N on O's site in a stack of amorphous HfO2 between W(110) electrodes with 6.2 more O per nm², 1.3 Å from the electrode's outer plane at interface 1, at a site bonded to 1 Hf + 2 W, 8.8×10¹³ per cm²
functional: DFT (PBEsol)
remark: one site in one model; only its sign was checked against measurements
change in n-type Schottky barrier height, ΔSBH_n (positive with rising EWF): 0.02 eV

interstitial nitrogen in a monoclinic ZrO2(010) stack between TiN(001) electrodes, 2.0 Å from the electrode's outer plane at interface 1, 9.2×10¹³ per cm²
functional: r2SCAN meta-GGA
remark: one site in one model; the defect moves or rebonds away from this site; only its sign was checked against measurements
change in n-type Schottky barrier height, ΔSBH_n (positive with rising EWF): 0.40 eV

interstitial H in a stack of amorphous HfO2 between TiN(111) electrodes with 5.2 more O per nm², 0.9 Å from the electrode's outer plane at interface 1, 8.6×10¹³ per cm²
functional: LAK
remark: one site in one model; includes a wider rearrangement of the stack; only its sign was checked against measurements
change in n-type Schottky barrier height, ΔSBH_n (positive with rising EWF): 0.28 eV

interstitial O in a stack of amorphous Ta2O5 between TiN(001) electrodes with 5.2 more O per nm², 2.3 Å inside the electrode from interface 1, 8.6×10¹³ per cm²
functional: DFT (PBEsol)
remark: one site in one model; the defect moves or rebonds away from this site; includes a wider rearrangement of the stack; only its sign was checked against measurements
change in n-type Schottky barrier height, ΔSBH_n (positive with rising EWF): -0.06 eV

an O vacancy in a stack of amorphous SiO2 between TiN(001) electrodes with 1.7 more O per nm², 1.9 Å from the electrode's outer plane at interface 2, at a site bonded to 1 Si + 1 Ti, 8.6×10¹³ per cm²
functional: DFT (PBEsol)
remark: one site in one model; only its sign was checked against measurements
change in n-type Schottky barrier height, ΔSBH_n (positive with rising EWF): 0.22 eV

La-for-Hf substitution in the amorphous HfO2 layer of an Pt(111)-electrode stack, 2.6 Å from the electrode's outer plane at interface 1, at a site bonded to 6 O, 9.9×10¹³ per cm²
functional: r2SCAN meta-GGA
remark: one site in one model; includes another atom's leaving its site; includes a wider rearrangement of the stack; another form of the defect shifts it differently; only its sign was checked against measurements
change in n-type Schottky barrier height, ΔSBH_n (positive with rising EWF): -0.03 eV

interstitial O in a stack of amorphous HfO2 and amorphous SiO2 between TiN(001) electrodes with 1.7 more O per nm², 2.0 Å from the electrode's outer plane at interface 1 (with the amorphous HfO2), 8.6×10¹³ per cm²
functional: r2SCAN meta-GGA
remark: one site in one model; the defect moves or rebonds away from this site; includes a wider rearrangement of the stack; only its sign was checked against measurements
change in n-type Schottky barrier height, ΔSBH_n (positive with rising EWF): 0.38 eV

interstitial O in a stack of amorphous Al2O3 between W(110) electrodes, 3.5 Å inside the electrode from interface 1, 8.8×10¹³ per cm²
functional: LAK
remark: one site in one model; only its sign was checked against measurements
change in n-type Schottky barrier height, ΔSBH_n (positive with rising EWF): -0.02 eV

La on Al's site in a stack of amorphous Al2O3 between TiN(001) electrodes with 5.2 more O per nm², 3.6 Å from the electrode's outer plane at interface 1, in the amorphous Al2O3, at a site bonded to 1 N + 5 O, 8.6×10¹³ per cm²
functional: LAK
remark: one site in one model; the defect moves or rebonds away from this site; includes a wider rearrangement of the stack; only its sign was checked against measurements
change in n-type Schottky barrier height, ΔSBH_n (positive with rising EWF): -0.95 eV

interstitial O in a stack of amorphous SiO2 between Ru(0001) electrodes with 1.1 more O per nm², 3.5 Å inside the electrode from interface 1, 10.5×10¹³ per cm²
functional: HSE06 hybrid DFT
remark: one site in one model; run without spin; only its sign was checked against measurements
change in n-type Schottky barrier height, ΔSBH_n (positive with rising EWF): -0.08 eV

Mg on Hf's site in a stack of orthorhombic Hf0.5Zr0.5O2 between TiN(111) electrodes with 5.6 more O per nm², 3.0 Å from the electrode's outer plane at interface 1, at a site bonded to 7 O, 6.3×10¹³ per cm²
functional: LAK
remark: one site in one model; the oxide holds a little charge at the Fermi level; only its sign was checked against measurements
change in n-type Schottky barrier height, ΔSBH_n (positive with rising EWF): 0.25 eV

O vacancy in amorphous HfO2 stack with TaN(001) electrodes and 4.8 extra O per nm², 2.0 Å from the electrode's outer plane at interface 1, at a site bonded to 2 Hf + 1 Ta, 8.0×10¹³ per cm²
functional: LAK
remark: one site in one model; includes another atom's leaving its site; only metastable here; only its sign was checked against measurements
change in n-type Schottky barrier height, ΔSBH_n (positive with rising EWF): -0.04 eV

N-for-O substitution in the amorphous Al2O3 layer of an Mo(110)-electrode stack, 1.1 Å from the electrode's outer plane at interface 1, at a site bonded to 1 Al + 3 Mo, 8.9×10¹³ per cm²
functional: HSE06 hybrid DFT
remark: one site in one model; only its sign was checked against measurements
change in n-type Schottky barrier height, ΔSBH_n (positive with rising EWF): 0.00 eV

interstitial O in a stack of amorphous SiO2 between W(110) electrodes with 1.8 more O per nm², 1.2 Å from the electrode's outer plane at interface 1, 8.8×10¹³ per cm²
functional: DFT (PBEsol)
remark: one site in one model; only its sign was checked against measurements
change in n-type Schottky barrier height, ΔSBH_n (positive with rising EWF): 0.07 eV

Si on Zr's site in a stack of orthorhombic Hf0.5Zr0.5O2 between W(001) electrodes with 6.0 more O per nm², 3.5 Å from the electrode's outer plane at interface 1, in the orthorhombic Hf0.5Zr0.5O2, at a site bonded to 7 O, 7.5×10¹³ per cm²
functional: r2SCAN meta-GGA
remark: one site in one model; the defect moves or rebonds away from this site; includes a wider rearrangement of the stack; another form of the defect shifts it differently; only its sign was checked against measurements
change in n-type Schottky barrier height, ΔSBH_n (positive with rising EWF): -0.31 eV

an O vacancy in a stack of amorphous HfO2 between Ti3AlC(001) electrodes, 3.8 Å from the electrode's outer plane at interface 1, in the amorphous HfO2, at a site bonded to 4 Hf, 7.2×10¹³ per cm²
functional: HSE06 hybrid DFT
remark: one site in one model; includes a false magnetism of the electrode; only its sign was checked against measurements
change in n-type Schottky barrier height, ΔSBH_n (positive with rising EWF): 0.02 eV